Simulation summary

* RuPt [P-6m2], (11-20) surface plane, 4.1 Å film: LDA E_vac − E_F 5.4 eV
* MgBi2O6 [P42/mnm], Pb substituting for Bi, 12.5% Pb: HSE06 calculated largest eigenvalue gap in the neighborhood of the Fermi level 0.953 eV, calculated energy gap between occupied and unoccupied states 0.000 eV; vs expt.: MgBi2O6 (P42/mnm): band gap = 1.8 eV (approximate, n-type conducting)
* Nb3TiC2Sn2 [P3m1], As substituting for Sn (next to 6 Nb and 6 Sn), 1 in 8: r²SCAN near-Fermi-level density of states (DOS, window half-width ≈ 0.4 eV) 0.473 states/eV per atom
* Co6AlAgCu6 [Pm]: MACE-MPA-0 (machine-learned potential) Hill-averaged shear modulus G_H 56.50 GPa, Hill Young's modulus E_H 150.0 GPa, largest normal-mode wavenumber at the simulation cell's Brillouin-zone center 381.0 cm-1, enthalpy of mixing ΔH_mix from the R3m end members Co3AgCu3 and Co3AlCu3 -26.46 meV per atom, VRH Poisson's ratio 0.327, isotropic aggregate V_P 5.089 km/s
* Rh3Cu5 [R-3m], neutral vacancy on the Cu sublattice (site 1 of 3), 32-atom cell, Cu-rich: HSE06 (remark: doubtful: it includes the strain energy of another functional's geometry) formation energy 1.8 eV
* CoAl2Si2 [C2/m], (010) surface plane, 7.3 Å film: PBEsol surface energy 1.5 J/m²
* Cs2ZnCl5 [P4/mmm]: SevenNet-l3i5 (machine-learned potential) Hill-averaged shear modulus G_H 3.93 GPa, Hill Young's modulus E_H 10.37 GPa, elastic stiffness coefficient c11 14.93 GPa, elastic stiffness coefficient c12 3.18 GPa, elastic stiffness coefficient c13 8.84 GPa, elastic stiffness coefficient c33 18.98 GPa
* HfZr3Al2C2 [P3m1], neutral Al vacancy (next to 6 Al and 6 Zr), 32-atom cell: PBEsol near-Fermi-level density of states (DOS, window half-width ≈ 0.4 eV) 0.454 states/eV per atom
* monoclinic Ga2S3 [Cc]: DD-r²SCANH calculated largest eigenvalue gap in the neighborhood of the Fermi level 3.408 eV, calculated energy gap between occupied and unoccupied states 3.408 eV; vs expt.: band gap = 2.8 eV
* PuTa2Rh9 [P-3m1]: r²SCAN cell volume per atom 15 Å³ per atom
* MgZr2Pt, film, in (110) orientation,, about 12 Å thick, with In for the outermost Mg: HSE06 E_vac − E_F 4.0 eV
* HfTa2Mn3 [P4/mmm], (110) surface plane, 6.5 Å film: r²SCAN net magnetization 0.8 μB/atom
* FePd2Ni5 [Pbam], neutral Ni-on-Fe antisite, 32-atom cell: PBEsol+DMFT largest persistent d-electron local moment in the paramagnet 2.781 Bohr magnetons, largest instantaneous d-electron local moment 2.930 Bohr magnetons
* thortveitite-type indium digermanate [C2/m], Cd substitutional on Ge, 1 in 6: LDA (remark: doubtful) calculated largest eigenvalue gap in the neighborhood of the Fermi level 1.092 eV; vs expt.: undoped In2Ge2O7 (C2/m): band gap = 4.43 eV
* Ni3Sn2 [R-3m], (10-11) surface, 4.4 Å film: r²SCAN mean nearest-neighbor separation 2.444 angstrom, distance between the top and bottom atomic planes of the slab 3.525 angstrom, shortest nearest-neighbor distance 2.349 angstrom
* nickel monosilicide (NiSi) [Pmmn], Mo substitutional on Ni, 1 in 16: OFR2 (remark: doubtful: it includes the strain energy of another functional's geometry) substitution energy 1.0 eV
* AgAl3 [P4/nmm], (001) surface, 15.8 Å film: r²SCAN+SOC calculated bandgap 0.0 eV
* ε-molybdic oxide: MVS calculated largest eigenvalue gap in the neighborhood of the Fermi level 2.445 eV, calculated energy gap between occupied and unoccupied states 2.445 eV; vs expt.: MoO3 (Pnma): optical gap = 3.05 eV
* titanium(II) selenide (TiSe), film, in (11-20) orientation,, about 8 Å thick, with Te for the outermost Se: HSE06 calculated bandgap 0.0 eV
* TiIrAl5 [P4/mmm], neutral vacancy on the Al sublattice (12-fold site), 28-atom cell: BLYP near-Fermi-level density of states (DOS, window half-width ≈ 0.4 eV) 0.410 states/eV per atom
* Ni2In3Au5Ag2 [Imm2]: r²SCAN D_calc 13.34 g cm⁻³, mean nearest-neighbor separation 2.785 angstrom, unit-cell edge length a 4.135 angstrom, length of lattice vector b 4.143 angstrom, unit-cell edge length c 24.15 angstrom, Au–neighbour distance averaged over the 12 closest atoms 2.913 angstrom
* CoTiRhSe4 [Cm]: PBEsol cell volume per atom 17 Å³ per atom
* Cu2GeO3 [Cc]: r²SCAN electron effective mass 0.70 m_0
* Hf4SSe6Te [P3m1], neutral vacancy on the Se sublattice (site 5 of 6), 36-atom cell, from the pure elements: optB88-vdW (remark: doubtful: it includes the strain energy of another functional's geometry) formation energy 3.8 eV